Calculated properties

According to hybrid DFT (HSE06), HfO2 in the monoclinic P21/c phase, La substituting on 12.5% of cation sites and F on 6.25% of anion sites (no applied stress, one SQS realization with cell contents Hf28La4O60F4) (remark: not checked against measurements) has a calculated band-gap energy (counting any defect levels) of 5.96 eV. At the HSE06 on r2SCAN+rVV10 geometries level, P42/nmc tetragonal ZrO2:(La,Cl), La on 6.25% of cation sites, Cl on 3.12% of anion sites (no applied stress, one SQS realization with cell contents Zr30La2O62Cl2) (remark: not checked against measurements; the tetragonal cell is distorted, and is tetragonal only on average) shows a calculated band-gap energy (counting any defect levels) of 5.24 eV.